Computed values

Ca2YAg3Pb3 (P-6m2) by DFT (PBEsol) -> ρ_calc 8.32 g/cm³, N(EF) 0.41 per eV per atom